Calculated properties

| crystal | space group | case | expt. | functional | remark | result |
|---|---|---|---|---|---|---|
| orthorhombic PtZrSi2 | Pmn2_1, no. 31 | Ir(Pt) center, sublattice concentration 1/8 | - | r2SCAN | - | DOS within ~0.4 eV of E_F 0.314 states/eV per atom |
| cubic Laves phase cerium dialuminide | - | V(Al) (q = 0) center, Ce-rich environment, 24 atoms per supercell | - | PBEsol | - | formation energy 1.43 eV |
| MoReS3Se | P3m1 | - | - | PBE+D3(BJ) | - | cell length a 3.135 Å; c-axis length 12.35 Å |
| γ-cuprous bromide | - | Mn(Cu) center, sublattice concentration 1/16 | - | PBEsol | - | cell length a 5.640 Å; average bond length at the dopant site (4 nearest neighbors) 2.514 Å; change in cell volume per atom 1.678 % |
| trigonal MoSi2C3 | P3m1, no. 156 | Sb(Si) center (site 1 of 2), 12.5% Sb substitution | - | PBE | - | cell length a 3.140 Å; c-axis length 8.224 Å; average bond length at the dopant site (4 nearest neighbors) 2.104 Å; change in cell volume per atom 3.470 % |
| Rh | Fm-3m | (001) surface, 5.7 Å film | Rh (Fm-3m): work function 4.6 eV (photoelectric) | PW91 | - | work function 4.98 eV |
| monoclinic Pd4LaSrAs4(010) slab | C2/m, no. 12 | film thickness 6.5 Å | - | PBEsol | - | work function 3.95 eV |
| A15 Mo3Ge | Pm-3n | Ga substituting for Ge, 1 in 8 | - | r2SCAN | - | cell length a 4.940 Å; average bond length at the dopant site (12 nearest neighbors) 2.763 Å; change in cell volume per atom 0.015 % |
| Ga6TeSe5 | - | sheet | - | AM05 | doubtful | conduction band minimum below the vacuum level 3.32 eV |
| WMoO6 | Amm2 | sheet, 2 layers | - | rev-vdW-DF2 | doubtful | work function 8.98 eV |
| orthorhombic CSi3(100) slab | Fmm2, no. 42 | film thickness 6.8 Å | - | PBE | - | surface energy 1.22 J m⁻² |
| α-PbO2-type GeO2 | Pbcn | N substituting for O, 1 in 16 | - | r2SCAN | - | cell length a 4.315 Å; cell parameter along the b axis 5.360 Å; c-axis length 4.802 Å; average bond length at the dopant site (3 nearest neighbors) 1.919 Å; change in cell volume per atom 0.920 % |